zinc blende InP, Cl(P) / hybrid DFT (HSE06) / nearest-neighbour Cl–In distance, charge state 0: 2.56 angstrom / Cl displacement from the ideal lattice site, charge state 0: 1.14 angstrom
dried amorphous SiO2, with strained, exposed Si and 1.4 free OH per nm², band of the antisymmetric Si-O stretch of O bonded to two Si (one mode per cell) at the reacting site after the step O-H* + SiMe3(NMe2) → O-SiMe3* + HNMe2, 1.5 nm² cell / rev-vdW-DF2 (remark: one small patch, and a learned potential made the glass; the product may have lower forms) / mean length of the bonds involved in the stretch: 1.628 angstrom
rutile TiO2 with 2 Al for Ti and 1 O vacancy in 8 formula units, lowest arrangement found, (100) film at -1% biaxial strain, space group P1, the ideal rutile cell's axes / r2SCAN+rVV10 (remark: not checked against measurements) / a-axis lattice constant: 4.588 angstrom / lattice parameter b: 4.489 angstrom / cell length c: 2.924 angstrom / volume per formula unit: 30.10 Å3 / largest cell-angle deviation Δθ_max from 90°: 1.7 degrees
Al substituting for Sc at the Σ3 (112)[1-10] symmetric tilt grain boundary in L12 Al3Sc, solute coverage of 0.61 nm⁻² / LAK + Landauer transport (remark: the same calculation in r2SCAN missed its lab check on pure metals' clean boundaries; may not be converged) / excess specific resistance relative to the clean boundary: 0.050 fΩ m² / ASR (area-specific resistance): 1.82 fΩ m² / R̄: 50.6 % / Landauer–Büttiker conductance per unit area: 0.2775 ×10¹⁵ S/m²
diamond-cubic Ge in Fd-3m, Mn migration by the interstitial mechanism, path: the lowest for long-range travel, charge +2 / hybrid DFT (HSE06) / barrier height for migration: 0.60 eV
the asymmetric 56.4° tilt grain boundary about [111], (-5 9 -4)/(-18 7 11) in fcc Cu / PBEsol + Landauer transport (remark: the same calculation in r2SCAN missed its lab check; a lower structure may exist; may depend on the cell's size; may not be converged) / ASR (area-specific resistance): 0.155 fΩ m² / mean electron reflectivity seen from the (-5 9 -4) grain: 14.7 % / mean electron reflectivity seen from the (-18 7 11) grain: 15.2 % / Landauer–Büttiker conductance per unit area: 0.9656 ×10¹⁵ S/m²
the reaction Ru(CO)3* → Ru(CO)2* + CO* on Ru(10-15) / r2SCAN+rVV10//rev-vdW-DF2 (remark: this method puts whole depositions too far uphill) / reaction energy E_rxn, non-interacting separate adsorbates: -0.32 eV
pristine monoclinic HfO₂(-111), O atom (in C5HF6O2; bonded to C, and to Hf of the surface; one of 2 alike) of reacted hexafluoroacetylacetone (enol) (split into C5HF6O2 (on Hf) and H (on O)), 0.76 nm⁻² coverage / r2SCAN+rVV10 (remark: other products may be lower) / bonded O–C distance: 1.24 angstrom / distance from adsorbate O to the bonded surface Hf atom: 2.20 angstrom / height along the surface normal, measured from the adsorbate-free slab's topmost heavy atom: 1.3 angstrom
α-Al₂O₃ (0001) (hydroxylated, bridging OH: 15.3 nm⁻²), Cl atom (bonded to Sn; accepting an H bond from O; one of 4 alike) of intact adsorbed SnCl4, 0.73 nm⁻² coverage / HSE06 ΔSCF on r2SCAN+rVV10 geometries (remark: its lab check passed, but had no case like this; a bond of the surface opens) / Cl 2p3/2 XPS binding energy referred to the vacuum level of the surface before adsorption and calibrated to a single measured peak: 203.43 eV
gas-phase dissociative electron attachment e⁻ + SiH2(NEt2)2 → SiH2(NEt2) + NEt2⁻ / ωB97M-V//ωB97X-D3(BJ) (remark: not checked against measurements) / thermodynamic threshold (T = 0 K): 3.33 eV
gas-phase dissociative ionization e⁻ + SH(NMe2) → S(NMe2)⁺ + H + 2 e⁻ / B2GP-PLYP-D3(BJ)//ωB97X-D3(BJ) (remark: not checked against measurements) / thermodynamic threshold (T = 0 K): 10.50 eV
single gas-phase pair of neutral Ni and W atoms, lowest-energy electronic solution found, head-on encounter, energy as ECM / scalar-relativistic r2SCAN (remark: not checked against measurements) / r_min at 300 eV: 0.850 angstrom / r_min at 1000 eV: 0.645 angstrom / r_min at 3000 eV: 0.4712 angstrom